DFT results

[SevenNet-l3i5 (machine-learned potential)] CdO in P42/mnm, (100) surface, 12.2 Å film: E_surf = 0.5 J m⁻²; vs expt.: CdO (Fm-3m): mean surface energy 0.5 J/m² (rough surface enthalpy from heat of dissolution of powder, heat of solution calorimetry)
[PET-MAD-S 1.6 (machine-learned potential)] (110) W surface, 4.5 Å film: E_surf = 3.5 J m⁻²; vs expt.: W (Im-3m): mean surface energy 2.9 J/m² (crystal-vapor)
[EAM (force field)] (010) ordered W₀.₇₅Mo₀.₂₅ surface in #65, 8.9 Å film: E_surf = 2.5 J m⁻²
[DFT (PBE)] (110) Fe₂CoPd surface in #123, 3.8 Å film (remark: doubtful: it includes the strain energy of another functional's geometry): E_surf = 2.2 J m⁻²
[DFT (PBE)] (110) YScN₂ surface in #123, 11.8 Å film: E_surf = 0.9 J m⁻²
[PET-MAD-S 1.6 (machine-learned potential)] (112̄0) ordered Ga₀.₄Al₀.₆As₀.₈Sb₀.₂ surface in #160, 4.1 Å film: E_surf = 0.6 J m⁻²
[revPBE] zinc-blende InSb in F-43m, (110) surface, 9.4 Å film (remark: doubtful: it includes the strain energy of another functional's geometry): E_surf = 0.3 J m⁻²
[r2SCAN meta-GGA] AlGaN2 in P-4m2, (100) surface, 7.9 Å film: E_surf = 2.3 J m⁻²
[r2SCAN meta-GGA] (112̄0) ilmenite MgTiO₃ surface, 5.1 Å film (remark: doubtful: it includes the strain energy of another functional's geometry): E_surf = 1.4 J m⁻²
[DFT-LDA] (001) MnP-type PdSi surface in #62, 15.2 Å film (remark: doubtful: it includes the strain energy of another functional's geometry): E_surf = 1.9 J m⁻²
[PET-MAD-S 1.6+D3(BJ) (machine-learned potential)] (112̄0) InGa₂As₂Sb surface in #156, 6.4 Å film: E_surf = 0.6 J m⁻²
[DFT (PBE)] (100) RbAuO₂ surface in #63, 9.4 Å film (remark: doubtful: it includes the strain energy of another functional's geometry): E_surf = 0.2 J m⁻²
[DFT (PBE)] (010) ordered Mg₀.₂₅Cd₀.₇₅O surface in #38, 4.3 Å film (remark: doubtful: it includes the strain energy of another functional's geometry): E_surf = 1.9 J m⁻²
[DFT-LDA] CaZrO3 in P3m1, (11-20) surface, 3.5 Å film: E_surf = 1.2 J m⁻²
[PET-MAD-S 1.6 (machine-learned potential)] B2 WMo in Pm-3m, (110) surface, 13.5 Å film: E_surf = 3.2 J m⁻²
[revPBE] (112̄0) PtCoOSe surface in #160, 4.7 Å film (remark: doubtful: it includes the strain energy of another functional's geometry): E_surf = 0.6 J m⁻²
[DFT (PBE)] (110) D1a WNi₄ surface, 8.0 Å film (remark: doubtful: it includes the strain energy of another functional's geometry): E_surf = 2.7 J m⁻²
[r2SCAN meta-GGA] (100) ordered Zr₀.₅Ti₀.₅Si surface in #31, 7.4 Å film (remark: doubtful: it includes the strain energy of another functional's geometry): E_surf = 1.9 J m⁻²
[DFT (PBE)] (112̄0) RbO₃Cl surface in #160, 9.1 Å film: E_surf = 0.1 J m⁻²
[Tersoff (force field)] (112̄0) ZnO surface, 4.9 Å film: E_surf = 0.6 J m⁻²
[PET-OMat-S (machine-learned potential)] (100) Mg₄PdZn surface in #12, 15.1 Å film: E_surf = 0.7 J m⁻²
[PET-OMat-S (machine-learned potential)] (100) PtPdSi₂ surface in #31, 5.3 Å film: E_surf = 1.3 J m⁻²
[DFT (PBEsol)] LiBiI4 in Imma, (110) surface, 12.5 Å film: E_surf = 0.2 J m⁻²
[DFT (PBE)] (112̄0) ordered ZnS₀.₅Se₀.₅ surface in #156, 5.8 Å film (remark: doubtful: it includes the strain energy of another functional's geometry): E_surf = 0.3 J m⁻²
[DFT (PBEsol)] (100) PbCd₂S₃ surface in #44, 6.3 Å film: E_surf = 0.3 J m⁻²
[DFT (PBE)] PdNiGeSi in Pmn21, (100) surface, 5.1 Å film (remark: doubtful: it includes the strain energy of another functional's geometry): E_surf = 1.3 J m⁻²
[DFT (PBE)] (100) BaMgGe surface in #129, 9.3 Å film (remark: doubtful: it includes the strain energy of another functional's geometry): E_surf = 0.7 J m⁻²
[r2SCAN meta-GGA] (111) L12 Pd₃Fe surface, 8.8 Å film (remark: doubtful: it includes the strain energy of another functional's geometry): E_surf = 1.6 J m⁻²
[PET-OMAD-S (machine-learned potential)] Cd3Zn2S5 in Cm, (010) surface, 8.1 Å film: E_surf = 0.4 J m⁻²
[RPBE] Cu in Fm-3m, (111) surface, 6.2 Å film: E_surf = 1.5 J m⁻²; vs expt.: Cu (Fm-3m): mean surface energy 1.65 J/m²
[DFT (PBE)] 1H-CaAlSi in P-6m2, (11-20) surface, 16.8 Å film: E_surf = 1.0 J m⁻²
[PET-MAD-S 1.6 (machine-learned potential)] AgCuAl in Imm2, (100) surface, 4.5 Å film (remark: doubtful): E_surf = 1.5 J m⁻²